DFT results

At the DFT-HSE06 level, a (001) slab of O3 Si1 V1 (film thickness ~10 Å, plane indexed on the ordered lattice, Se replacing the outermost O atoms) shows a maximum local spin moment of 2.381 μB.
According to DFT-HSE06, Mg substituting for Au (site 1 of 2) in KAuCl4 (P21/c) (1 in 4) has a theoretical maximum bandgap in the neighbourhood of the Fermi energy of 2.590 eV, a theoretical ε(lowest unoccupied) − ε(highest occupied) of 2.365 eV, a net spin magnetic moment per cell of 1 μB and a maximum local spin moment of 0.438 μB.
According to r2SCAN+SOC, the (110) facet of Ba1 Bi1 Hg1 Na1 (F4̄3m, No. 216) (8.5-Å-thick slab) has a conduction band minimum below the vacuum level of 3.02 eV.
At the DFT (LDA) level, a gallium atom occupying an aluminum lattice site (Ga_Al) in Al3 Cu3 Ni2 (P6̄2m, No. 189) (1-in-9 replacement) (remark: doubtful: it includes the strain energy of another functional's geometry) shows an energy of substitution of 0.41 eV.
According to PET-OMAD-S (machine-learned potential), Nb substituting for Ta in Ti6TaSiC4 (P-6m2) (1 in 4) has an energy of substitution of 0.07 eV.
According to DFT-PBEsol, a (110) slab of Ga1 Hf2 Nb1 (roughly 7 angstroms thick) has a theoretical Eg of 0.00 eV.
At the DFT-r2SCAN level, the (112̄0) facet of Au2 Mg1 Sc1 Si2 (P6̄m2, No. 187) (6.3-Å-thick slab) shows a surface energy of 1.36 J/m^2.
According to MS-B86bl, a molybdenum atom occupying a niobium lattice site (Mo_Nb) (site 2 of 4) in Nb4 O12 V1 (P1, No. 1) (1-in-8 replacement) has a theoretical ε(lowest unoccupied) − ε(highest occupied) of 0.714 eV.